First-principles data

Ru_5 cluster on the bare (0001) surface of θ-TaN with Ta as the outermost layer, most stable structure located, not reacted with the substrate / RPBE (remark: the same calculation in r2SCAN+rVV10 missed its lab check; a larger cell may hold a lower, longer shape) / energy gain per atom on clustering of isolated adatoms (positive if clustering is favorable) -0.37 eV / E_detach (one atom to an isolated adatom) -0.42 eV / formation energy per atom with respect to bulk metal -0.18 eV / Eb = (E_slab + n E_atom − E_cluster/slab)/n 6.16 eV / fragmentation energy into adsorbed clusters of 3 and 2 atoms -0.47 eV
bare (100) face of TiN, surface Ti atom (bonded to 5 N, and to Br of the adsorbate; 0.1 Å below the adsorbate-free surface's top heavy atom; one of 4 alike) beside intact adsorbed HfBr4, coverage 0.86 × 10¹⁴ cm⁻² / PBEsol ΔSCF on r2SCAN+rVV10 geometries (remark: its lab check passed, but had no case like this; its calibration, in a metal, may not carry over) / Ti 2p3/2 core-electron binding energy (CEBE) from EF on a scale anchored to one measured line 454.77 eV
bare Cu2O(111), ordered monolayer of the amine C6H7N (R-NH2 → RNH2*, R = phenyl), 4.84 molecules per nm², 3 per cell / BEEF-vdW on rev-vdW-DF2 geometries (remark: not checked against measurements; a non-stoichiometric surface may be more stable; not every molecule is bonded to the surface; includes a rearrangement of the surface) / ΔE_rxn per molecule (vs uncoated surface + gas, negative if favourable) -0.97 eV
third transition state in the aqueous cleavage of the Si-O bond of Si(OSiH3)2(OH)-OSiH3 (a cluster model of SiO2) by two HF, 3 further explicit waters, etchant at 1 mol/L, its parts already together, associative path; at this point: Si-O breaks / B3LYP-D4/C-PCM / r(Si–O_leaving) 2.216 Å / magnitude of the imaginary vibrational frequency 101 1/cm
elemental ruthenium in No. 225, (100) cleavage / r²SCAN (remark: this method missed its lab check; r2SCAN probably overstates the clean faces' magnetism; leaves out plastic flow and lattice trapping) / mode I critical stress intensity factor from the Griffith criterion, minimized over crack-front directions 1.77 MPa m^0.5 / maximum Griffith mode-I fracture toughness over crack-front directions 1.81 MPa m^0.5
α-cristobalite SiO2(101) with 4.9 single silanols per nm², etch step (*O)3SiF + HF(g) → (*O)2SiF2 + *OH (HF breaking the Si-O back bond, with a neighbouring group of the surface as the proton's relay), 1.63 nm² cell / HSE06-D3(BJ)//r2SCAN+rVV10 (remark: not checked against measurements) / E_ads of the reactant prior to reaction (more negative = stronger binding) -0.62 eV / E(product) − E(separated reactants) 0.34 eV / ΔE_rxn (separated reactants → product, most favourable site found) -0.32 eV
Pca2_1 ZrO2 (100) slab in vacuum (6 cation layers), top and bottom surfaces each with 1 adsorbed HF per 26 Å² cell, polar direction c / LDA on r2SCAN+rVV10 geometries (remark: not checked against measurements; sensitive to the arrangement of H) / magnitude of the vacuum potential step across the slab 0.00 eV
pair of neutral Cl and Bi atoms in vacuum, lowest electronic state found, relative to the separated-atom limit / scalar-relativistic r2SCAN (remark: not checked against measurements; lacks spin-orbit coupling, which matters here) / pair interaction energy at an interatomic distance of 1.6 Å 13.90 eV / pair interaction energy at an interatomic distance of 1.8 Å 3.726 eV / pair interaction energy at an interatomic distance of 2 Å -0.816 eV / pair interaction energy at an interatomic distance of 2.2 Å -2.623 eV